Calculated properties

r2SCAN gives alpha-Ga5Fe6(11-1) surface (outermost layer Fe, subsurface a half-occupied layer of Ga and Fe) a workfunction of 4.17 eV.